Computed values

Compound  System  Theory  Remark  Result
amorphous-phase InGaZnO<sub>4</sub>  In atom (neighbours O at 2.13, 2.19, 2.20, 2.20 and 2.27 Å; H at 1.94 Å; nearest metal Zn at 3.15 Å; 1.94 Å from the defect) at an O vacancy holding two H (charge +2; as one H on metal and a hydroxyl; the missing O was bonded to 3 In and 1 Ga; nearest metals In at 2.1 Å, In at 2.2 Å, Ga at 2.3 Å, In at 2.4 Å and Ga at 3.4 Å)  r²SCAN  such values missed their lab check, which had only other elements; a learned potential made the glass  C_Q(¹¹⁵In) -137 MHz; asymmetry parameter η of the electric field gradient tensor 0.23
amorphous In-Ga oxide (In:Ga = 1:2)  O atom (neighbours Ga at 1.87 Å (which has 4 O), Ga at 1.88 Å (3 O), In at 2.24 Å (5 O); 3.18 Å from the defect) at an O vacancy (charge +1; the missing O was bonded to 2 In and 1 Ga; nearest metals Ga at 1.9 Å, In at 2.1 Å, In at 2.4 Å, Ga at 3.0 Å and Ga at 3.4 Å)  LAK on r2SCAN geometries  a learned potential made the glass; this form is never the stable one in HSE06  spin-up minus spin-down s-electron count in the atomic PAW sphere 0.004 electrons; spin-up minus spin-down p occupancy of the atom's PAW sphere 0.060 electrons
GaN (gallium mononitride)  Ca<sub>Ga</sub>–v<sub>N</sub> complex, spin-polarized, total moment 1 μB at charge state +1 and 0 μB at charge state 0  HSE06  -  mass-weighted lattice relaxation ΔQ between the +1 and 0 charge states 3.86 amu^½ Å; largest single-atom relaxation between charge states +1 and 0 0.29 Å
gaseous GeHCl2  name: dichlorogermyl radical  ωB97M-V//ωB97X-D3(BJ)  -  Ge 4p character of the vertically ionized orbital 39 %; Cl 3p character of the vertically ionized orbital 30 %; Ge 4s character of the vertically ionized orbital 18 %; H 1s character of the vertically ionized orbital 9 %; vacated-MO fraction outside the free atoms' occupied AO shells (vertical ionization) 4 %; rms radius of the orbital vacated by ionization without geometry relaxation 1.9 Å
clean Mo(110) surface  phenol adsorbed, slab cell with a surface area of 1.12 nm²  RPBE//r2SCAN+rVV10  not checked against measurements  non-dissociative adsorption energy (negative if bound) -0.88 eV
MgO (magnesium monoxide)  Ni<sub>i</sub> center, uncharged  r2SCAN + T-matrix and Boltzmann transport  this method missed its lab check; rough, as an atom is too loosely held to be harmonic  κ<sub>lat</sub>(300 K) at a defect concentration of 1×10¹⁷ cm⁻³ 53.7 W m-1 K-1; lattice thermal conductivity at 300 K for a defect concentration of 1 × 10¹⁸ cm⁻³ 53.2 W m-1 K-1; lattice thermal conductivity at 300 K for a defect concentration of 1 × 10¹⁹ cm⁻³ 49.3 W m-1 K-1; phonon thermal conductivity at 300 K and a defect density of 1 × 10²⁰ cm⁻³ 31.2 W m-1 K-1; lattice thermal conductivity at 300 K for a defect concentration of 1 × 10²¹ cm⁻³ 9.62 W m-1 K-1
clean W(110) vs. amorphous HfO<sub>2</sub> with 6.7 OH/nm²  initial uptake of tetrakis(dimethylamido)hafnium after the inhibitor iodoethane (100 Pa; a layer with a one-molecule gap in each cell wherever it stays), at 10 Pa precursor  transition-state theory on r2SCAN+rVV10 (no better than guessing on published processes)  this method missed its lab check on sticking probabilities; first steps on ideal surfaces, not a film's selectivity; one patch of a glass that a learned potential made; this approach missed its lab check on selectivity; uptake on HfO2 may be too low; uptake on W(110) may be too high  log10 of the relative uptake rate on W(110) versus HfO<sub>2</sub> at 150 °C -5.9; log10 of the relative uptake rate on W(110) versus HfO<sub>2</sub> at 250 °C -6.6
gas-phase reaction MgCl(OMe) → MgCl + OMe  -  a collision-limit estimate on r2SCAN-D4//PBE0-D3(BJ)  not checked against measurements  log10 of an upper bound on the high-pressure rate constant in s⁻¹ at 200 °C -22.1; log10 of an upper bound on the high-pressure rate constant in s⁻¹ at 300 °C -15.1; log10 of an upper bound on the high-pressure rate constant in s⁻¹ at 400 °C -10.2
vitreous SiO<sub>2</sub>  one He atom, at one cell's limiting aperture, a ring window of 7 Si and 7 O atoms, centered 2.29 Å from the closest atom of the undeformed glass, nearest contact He–O 2.38 Å  r2SCAN on r2SCAN+rVV10 geometries  not checked against measurements; a learned potential made the glass  gas permeation barrier, taken as the maximum insertion energy along the easiest path through the glass with respect to the free gas 0.23 eV; E<sub>a</sub> for diffusion (highest transition state on the easiest route through the glass vs. the most stable site) 0.23 eV
O at the Σ3 symmetric tilt boundary with (112) boundary plane and [1-10] tilt axis in fcc Rh  Γ = 1/0.71 atoms/nm²  PBEsol  only its sign in r2SCAN was checked against measurements  free-surface minus interface segregation energy per solute atom (Rice-Wang, negative = embrittling), with the most stable site on either fracture surface -2.58 eV
F-for-Se substitution in a freestanding 1T-phase ZrSe<sub>2</sub> monolayer  -  dielectric-dependent range-separated hybrid r2SCAN  -  ground-state charge for electron chemical potential at midgap 1 e; upper limit of the stable charge-state range 1 e; minimum stable defect charge q<sub>min</sub> 0.00 e
the first transition state in the aqueous cleavage of the Si-O bond of Si(OH)3-OSiH3 (a cluster model of SiO2) by HF with acetic acid  3 further explicit waters, etchant at 1 mol/L, its parts already together, associative path; at this point: Si-F forms  ωB97M-V/SMD//B3LYP-D4  -  Wiberg index of the scissile Si–O bond to the leaving group 0.66; IAO partial charge of the central Si 1.91 e; net atomic charge of the leaving O from IAO population analysis -1.03 e; Wiberg bond order (WBO) of the forming silicon–fluorine bond 0.20
Al–ligand bond scission on Al-terminated Al<sub>3</sub>Ti(110) (Al(CH<sub>3</sub>CH(CH<sub>3</sub>)O)(CH<sub>3</sub>)* → Al(CH<sub>3</sub>)* + CH<sub>3</sub>CH(CH<sub>3</sub>)O*)  -  RPBE//rev-vdW-DF2  this method puts whole depositions too far uphill  ΔE<sub>rxn</sub> (species adsorbed separately) 0.32 eV
bare α-Al2O3(0001)  F atom (in F4W; bonded to W; one of 3 alike) of reacted WF6 (split into F4W (on Al and O) and 2 × F (on Al)), coverage 0.73 per nm²  r2SCAN on r2SCAN+rVV10 geometries  other products may be lower; less sure, as electrons probably drifted into a level that the hole pulls down  Bader charge of F with the core hole (hole charge included) 0.05 e; number of electrons gained by the adsorbate on core-hole formation from Bader analysis, which overestimates the charge transfer 0.37
surface step [RuO(Me-amd)]_ads → [RuO]_ads + [Me-amd]_ads on the Ru(0001) facet  Me-amd: N,N'-dimethylacetamidinate  harmonic transition-state theory on rev-vdW-DF2  this method missed its lab check on barriers  log10 of the forward rate constant in s⁻¹ at 200 °C 8.4; log10 of the forward rate constant in s⁻¹ at 300 °C 9.4; log10 of the forward rate constant in s⁻¹ at 400 °C 10.1; log₁₀(k_−1/s⁻¹), reverse step, per site with θ = 1 for each reacting adsorbate, T = 300 °C 8.6
clean Ir(111) surface  surface Ir atom (bonded to 9 Ir, and to Mo of the adsorbate; 0.2 Å above the adsorbate-free surface's top heavy atom) beside intact adsorbed MoF6, θ = 0.98 nm⁻²  RPBE ΔSCF on r2SCAN+rVV10 geometries  its lab check passed, but had no case like this; partly dissociated, with a bond stretched by over 18%  Ir 4f7/2 core-level binding energy relative to E<sub>F</sub> (calibrated against one experimental peak) 60.64 eV; Ir 4f7/2 CLS relative to the substrate component -0.17 eV